First-principles data

Task: estimate the ωB97M-V//r2SCAN+rVV10 with a CCSD(T) cluster correction result for the etch step (*O)2SiF2 + HF(g) + H2O(g) → (*O)SiF3 + *OH + H2O(g) (HF breaking the Si-O back bond, with H2O as the proton's relay; once the site has reacted with 1 HF) on amorphous SiO<sub>2</sub> slab with an areal density of 4.1 OH per nm² (starting geometry around one Si atom: Si-F bonds of 1.57 and 1.58 Å, Si-O bonds of 1.59 and 1.61 Å, in a cell of 1.45 nm²) (remark: not checked against measurements; one patch of a glass that a learned potential made; one site of one small amorphous model; the surface is metastable, as it has a lower form).
Answer: joint adsorption energy of both molecules prior to reaction, with negative values for bound states -1.28 eV, energy of reaction between the separated reactants and the separated products -0.57 eV, ΔE<sub>rxn</sub> (separated reactants → adsorbed products, before desorption) -1.06 eV and E<sub>des</sub> of the gaseous product 0.49 eV

Q: What does r2SCAN+rVV10 give for the etch step (*N)2(*NH)SiH + HF(g) + H2O(g) → (*N)2(*NH)SiF + H2(g) + H2O(g) (HF replacing H, with H2O as the proton's relay) on β-Si<sub>3</sub>N<sub>4</sub>(0001) with surface group densities of 6.0 nm⁻² for NH<sub>2</sub> and 6.0 nm⁻² for NH (1.50 nm² surface cell) (remark: not checked against measurements)?
A: The simultaneous adsorption energy of both reactant molecules (below zero when bound) is -1.35 eV, the net energy change from isolated reactants to isolated products is -1.63 eV, the ΔE (separated reactants → adsorbed products) is -2.15 eV and the energy change on desorption of both gaseous product molecules is 0.52 eV.

Q: What does rev-vdW-DF2//r2SCAN+rVV10 give for the etch step (*Si)2(*SiH)SiF + HF(g) + H2O(g) → (*Si)2SiF2 + *SiH2 + H2O(g) (HF breaking the Si-Si dimer bond, with H2O as the proton's relay) on Si(100)-(2×1):H with one H on each dimer atom (1.18 nm² surface cell) (remark: not checked against measurements)?
A: The joint adsorption energy of both molecules prior to reaction, with negative values for bound states is -0.74 eV, the energy of reaction between the separated reactants and the separated products is -1.43 eV, the ΔE<sub>rxn</sub> (separated reactants → adsorbed products, before desorption) is -1.62 eV and the E<sub>des</sub> of the gaseous product is 0.19 eV.